First-principles data

ScCa2SbO6 in P4/mmm was studied in PBEsol, where its electron effective mass equals 0.36 electron masses.